Within r²SCAN, H substituting for N (site 2 of 3) in TiNb2N3 in P-6m2 (5.56% H) is found to have a unit cell dimension a of 2.965 Å, a cell parameter along the c axis of 16.23 Å, an average nearest-neighbor distance at the 6-coordinate dopant site of 2.207 Å and a change in average atomic volume of -0.005 %.
Within PBEsol, Sn4CdTe5 in I4, No. 79 is found to have a unit cell dimension a of 9.837 Å, a cell parameter along the c axis of 6.238 Å, a calculated density of 6.741 g/cm3, an average nearest-neighbour interatomic distance of 3.068 Å and a shortest interatomic distance of 3.035 Å.